Calculated properties

r2SCAN meta-GGA run on OsTe2 (space group Pnnm) finished: calculated direct band gap = 1.181 eV
HSE06 hybrid DFT run on Ga3Al3P5Sb (space group No. 8), neutral P-site vacancy (site 2 of 5), 36 atoms/cell finished: calculated widest band gap in the vicinity of the Fermi level = 0.403 eV, calculated gap between the highest occupied and lowest unoccupied levels = 0.000 eV
HSE06 hybrid DFT run on Zr2Ta2WC5 (space group C2/m), Ti substituting for Zr, 1 in 6 finished: DOS near EF (about ±0.4 eV) = 0.179 states/eV per atom
r2SCAN meta-GGA run on Mo2CoRh3Cu2 (space group C222) finished: mean interatomic distance between cobalt and its 12 nearest neighbouring atoms = 2.641 Å